DFT results

Within RPBE at r2SCAN's lattice, a substitutional zirconium impurity at the lanthanum site next to a substitutional aluminum impurity at the lanthanum site in A-type lanthana (charge +1, C1 but nearly Cs symmetry) is found to have an average distance between the defect Al atom and 4 neighboring O atoms of 1.810 angstrom. Within HSE06 at r2SCAN's lattice, a substitutional aluminum impurity at the gallium site in monoclinic gallium(III) oxide (charge 0, at a 6-fold site of Ga, Cs symmetry) is found to have an average distance between the defect Al atom and 4 neighboring O atoms of 1.902 angstrom.